Crystal; System; Functional; Remark; Zr 3d5/2 relative binding energy (substrate line set to zero) [eV]
pristine monoclinic ZrO2(-111); "surface Zr atom (bonded to 6 O and H; 1.1 Å below the adsorbate-free surface's top heavy atom) beside intact adsorbed SiH2(NEt2)2, surface concentration Γ = 0.75 nm⁻²"; HSE06 ΔSCF on r²SCAN+rVV10 geometries; "its lab check passed, but had no case like this; less sure for a transition metal in a compound"; 0.09